Calculated properties

An O atom (bonded to 2 In and 2 Ga at 1.86 to 2.33 Å) in InGaZnO4 in a low-density amorphous state at 5.24 g/cm³ (defect-free, melt-quenched sample 1) was studied in LAK on r²SCAN geometries (remark: such values missed their lab check; a learned potential made the glass), where its ¹⁷O quadrupolar coupling constant C_Q equals -3.78 MHz.
An O atom (of a hydroxyl; neighbours Zn at 2.02 Å (which has 4 O), In at 2.24 Å (5 O); H at 0.985 Å; 0.98 Å from the defect) at interstitial H (charge -1; as a hydroxyl; nearest metals Zn at 2.4 Å, Zn at 2.4 Å, Zn at 2.6 Å, In at 2.6 Å and In at 2.7 Å) in amorphous In-Ga-Zn-O (In:Ga:Zn = 3:1:2) was studied in HSE06 on r²SCAN geometries (remark: such values missed their lab check; a learned potential made the glass; it may ionize in a larger cell; metals trap two of the electrons, and in HSE06 such forms are almost never as stable as charge +1; the sign means little, as η is near 1), where its ¹⁷O quadrupolar coupling constant C_Q equals -5.03 MHz and its asymmetry parameter η of the electric field gradient tensor equals 0.93.
An O atom (bonded to 2 Ga and 1 Zn; 3.93 Å from the defect) at an O vacancy (charge 0; the missing O was bonded to 3 Ga; nearest metals Ga at 1.6 Å, Ga at 1.6 Å, Ga at 2.3 Å, Ga at 3.3 Å and Ga at 3.7 Å) in amorphous Ga-Zn oxide (Ga:Zn = 5:1) was studied in LAK on r²SCAN geometries (remark: such values missed their lab check; a learned potential made the glass; the sign means little, as η is near 1), where its ¹⁷O quadrupolar coupling constant C_Q equals -5.15 MHz.
Within HSE06 on r²SCAN geometries, an O atom (bonded to 1 Ga and 3 Zn; 3.99 Å from the defect) at interstitial H (charge -1; as a hydroxyl; nearest metals Ga at 2.5 Å, Zn at 2.5 Å, Ga at 2.6 Å, In at 3.0 Å and Zn at 3.4 Å) in amorphous In-Ga-Zn-O (In:Ga:Zn = 1:3:2) (remark: such values missed their lab check; a learned potential made the glass; metals trap two of the electrons, and in HSE06 such forms are almost never as stable as charge +1) is found to have a ¹⁷O quadrupolar coupling constant C_Q of -2.79 MHz.